formula & system & functional & remark & ⁶⁷Zn quadrupole coupling constant (C_Q) [MHz] & quadrupolar asymmetry \\
\hline
a-InGaZnO$_4$ obtained at a quenching rate of 270 K ps⁻¹ & Zn atom (bonded to 4 O; 3.54 Å from the defect) at an O vacancy holding two H (charge 0; as two H on metals; the missing O was bonded to 2 In and 1 Ga; nearest metals Ga at 1.8 Å, In at 2.3 Å, Zn at 2.8 Å, In at 2.9 Å and Zn at 3.5 Å) & r²SCAN & such values missed their lab check; a learned potential made the glass; includes a lasting rearrangement of the glass & -9.2 & 0.40 \\